Computed values

At the r2SCAN level, an O atom (bonded to 2 In and 2 Ga; 2.79 Å from the defect) at interstitial H (charge +1; as a hydroxyl; nearest metals Ga at 2.3 Å, Ga at 2.5 Å, Ga at 2.6 Å, In at 2.8 Å and In at 2.9 Å) in non-crystalline In-Ga oxide of metal composition In:Ga = 1:2 (remark: not checked against measurements; a learned potential made the glass; without the cell's charged background, about 0.2 eV higher per unit of positive charge; with the core hole its sign may differ) shows an initial-state O 1s core-level shift (CLS) from the mean O binding energy in the defect-free film of -0.29 eV and an O 1s binding energy shift without final-state effects, relative to the same atom in the absence of the defect of 0.07 eV.

At the r2SCAN+rVV10 level, polar o-HfO2 with 12.5% of the cations replaced by Al and 3.12% of the O sites left vacant as compensation ((001) film, -2% biaxial strain, Hf28Al4O62 SQS cell, homogeneous polarization switching via Pbcm with O crossing the cation planes) (remark: a more distorted form of the stress-free polar phase is lower) shows a mean anion displacement relative to the cations of 0.849 Å and a Z* of an anion averaged over its travel of -2.00 e.

At the r2SCAN level, an O atom (bonded to 2 In and 2 Ga; 2.70 Å from the defect) at interstitial H (charge -1; as a hydroxyl; nearest metals Ga at 2.4 Å, Ga at 2.5 Å, In at 2.6 Å, Ga at 2.7 Å and In at 2.9 Å) in a-In–Ga–Zn–O with cation ratio In:Ga:Zn = 2:3:1 (remark: such values missed their lab check; a learned potential made the glass; it may ionize in a larger cell; metals trap two of the electrons, and in HSE06 such forms are almost never as stable as charge +1; the sign means little, as η is near 1) shows a ¹⁷O quadrupolar coupling constant C_Q of 3.11 MHz and a ηQ of 0.95.

At the r2SCAN level, a Ga atom (bonded to 4 O; 3.77 Å from the defect) at an O vacancy (charge +2; the missing O was bonded to 1 In, 1 Ga and 2 Zn; nearest metals Zn at 1.9 Å, Ga at 2.0 Å, Zn at 2.4 Å, In at 2.5 Å and Ga at 3.2 Å) in am-InGaZnO4 (remark: such values missed their lab check; a learned potential made the glass) shows a ⁷¹Ga quadrupolar coupling constant C_Q of -11.3 MHz and a ηQ of 0.35.

At the rev-vdW-DF2 level, the reaction Zr(CH3O)(MeCp)2(CH2)* → Zr(CH3O)(MeCp)2* + CH2* on Al-terminated D023-ZrAl3(110) (remark: this method puts whole depositions too far uphill) shows an energy change of the surface reaction, each species adsorbed on its own of -0.23 eV.

At the PBEsol on HSE06 geometries level, F on O's site next to Y on Hf's site in HfO2 (Pca21) (charge +1, spin 1/2, on the O site with 3 Hf at a mean 2.10 Å, about C1 symmetry, nucleus: O with 3 Hf at 2.04 to 2.28 Å, 2.39 Å from the atom with the most spin) (remark: the electron may be partly the host's own) shows a ¹⁷O isotropic hyperfine coupling constant of -19.8 MHz, an A_dip(¹⁷O) (A∥ = A_iso + 2A_dip) of -40.1 MHz, a ¹⁷O quadrupole coupling constant of -3.73 MHz and a Voronoi spin population of the atom of 0.259 electrons.

At the rev-vdW-DF2 with HSE06 band edges level, an iron atom occupying a magnesium lattice site (Fe(Mg)) in cubic ordered Mg0.75Cd0.25Te (P-43m, #215) (ordered alloy, elemental reference states for all atomic chemical potentials) (remark: not checked against measurements) shows a formation energy (EF = Eg/2) of 2.62 eV and a defect charge state q (EF at midgap) of 0.00 e.

At the r2SCAN+rVV10 level, a short-circuited Ni(001)/PbZr0.5Ti0.5O3(001)/Ni(001) capacitor with a tetragonal P4mm film (17 cation planes thick, ending in PbO, ordered alloy, fcc Ni strained to fit the film, single domain, at the interface that the polarization points away from) (remark: not checked against measurements; an interface reacted) shows a density of atomic contacts across the interface between film-side O and electrode-side Ni of 15.7 per nm², a d_min(O_film–Ni_electrode) of 1.89 Å, a mean contact distance d(O_film–Ni_electrode) of 2.00 Å, a density of atomic contacts across the interface between film-side Pb and electrode-side Ni of 12.6 per nm², a d_min(Pb_film–Ni_electrode) of 2.75 Å and a mean contact distance d(Pb_film–Ni_electrode) of 2.78 Å.

At the LAK ΔSCF on r2SCAN geometries level, an O atom (neighbours Ga at 1.86 Å (which has 5 O), Zn at 1.97 Å (4 O), Zn at 1.99 Å (4 O), Zn at 2.28 Å (3 O); 2.77 Å from the defect) at interstitial H (charge -1; as H on metal; nearest metals Zn at 1.6 Å, Ga at 2.9 Å, Zn at 3.0 Å, Zn at 3.2 Å and Ga at 3.4 Å) in non-crystalline Ga-Zn oxide of metal composition Ga:Zn = 1:2 (remark: not checked against measurements; a learned potential made the glass; usually not the lowest form at this charge; without the cell's charged background, about 0.2 eV higher per unit of positive charge) shows an O 1s core-level shift (CLS) from the mean O binding energy in the pristine film of -0.23 eV.

At the rev-vdW-DF2 level, a 6-layer stack of BN in Ab Ca Ab Bc Ca Ab stacking (anion positions in capital letters, lowest atomic plane first) (remark: not checked against measurements) shows an interlayer gap d between layers 1 and 2 from the bottom, measured between facing atomic planes of 3.269 Å, an interlayer gap d between layers 2 and 3 from the bottom, measured between facing atomic planes of 3.258 Å, an interlayer gap d between layers 3 and 4 from the bottom, measured between facing atomic planes of 3.260 Å, an interlayer gap d between layers 4 and 5 from the bottom, measured between facing atomic planes of 3.261 Å and an interlayer gap d between layers 5 and 6 from the bottom, measured between facing atomic planes of 3.272 Å.

According to r2SCAN on HSE06 geometries, Co on Ge's site in diamond-cubic Ge (Fd-3m) (at the measured lattice, charge -2, spin 3/2, about Td symmetry, nucleus: Ge with 4 Ge at 2.44 to 2.46 Å, 10.11 Å from the atom with the most spin, mean of 12 alike) (remark: the isotropic part lacks core polarization) has a ⁷³Ge isotropic HF parameter a of -1.32 MHz and a ⁷³Ge dipolar hyperfine constant T (A∥ = a_iso + 2T) of -0.06 MHz.

At the HSE06 level, interstitial O near the interface of monoclinic HfO2(001) on amorphous SiO2 (0.3 Å into the monoclinic HfO2 from interface 2, bonded to 2 Si at charge +2, bonded to 2 Si at charge -2) (remark: one site in one model; the defect moves or rebonds away from this site) shows a total spin moment in charge state 0 of 0.00 μ_B, a d_min of the O atom (bond to Si, q = 0) of 1.606 Å and a Q(O) from IAO analysis, charge state 0 of -0.92 e.